Simulation summary

Q: What does r2SCAN meta-GGA give for a Ga atom (bonded to 4 O; 3.25 Å from the defect) at an O vacancy holding two H (charge 0; as two H on metals; the missing O was bonded to 2 In, 1 Ga and 1 Zn; nearest metals Ga at 1.8 Å, In at 2.2 Å, In at 2.3 Å, Zn at 2.3 Å and In at 3.6 Å) in amorphous InGaZnO4 (cooled at 270 K/ps) (remark: such values missed their lab check; a learned potential made the glass)?
A: The ⁷¹Ga quadrupole coupling C_Q (eQV_zz/h) is 16.4 MHz and the asymmetry parameter η of the electric field gradient tensor is 0.46.